transition-state theory on RPBE//r2SCAN+rVV10 run on otherwise H-saturated Si(001)(2×1) containing rebonded SB steps, reaction SiH2Cl2(g) → SiHCl2* + H* (dissociative adsorption) at two neighbouring rebonded atoms at a step's foot (bare Si and bare Si), A = 4.73 nm² per surface cell (remark: r2SCAN+rVV10 missed its lab check on barriers; a barrierless path may exist) finished: base-10 logarithm of the per-site rate (s⁻¹, per free site) of barrier crossing from the gas at 1 Torr and 400 °C = 0.3, base-10 logarithm of the per-site rate (s⁻¹, per free site) of barrier crossing from the gas at 1 Torr and 600 °C = 0.7, base-10 logarithm of the per-site rate (s⁻¹, per free site) of barrier crossing from the gas at 1 Torr and 800 °C = 1.1, base-10 logarithm of the per-site rate (s⁻¹, per free site) of barrier crossing from the gas at 1 Torr and 1000 °C = 1.3
transition-state theory on RPBE//r2SCAN+rVV10 run on single-silanol-terminated (101) surface of α-cristobalite SiO2 with a hydroxyl density of 4.9 nm⁻², etch step (*O)3Si(SH) + H2O(g) → (*O)2Si(OH)(SH) + *OH (H2O breaking the Si-O back bond), simulation cell of 1.63 nm² (remark: r2SCAN+rVV10 missed its lab check on barriers) finished: log10 reaction rate (s⁻¹ per free site, from gas, 1 Torr, 25 °C) = -26.8, log10 reaction rate (s⁻¹ per free site, from gas, 1 Torr, 250 °C) = -14.6, log10 reaction rate (s⁻¹ per free site, from gas, 1 Torr, 600 °C) = -8.0, log10(k/s⁻¹) for barrier crossing from the adsorbed state at 25 °C = -20.8, log10(k/s⁻¹) for barrier crossing from the adsorbed state at 250 °C = -7.0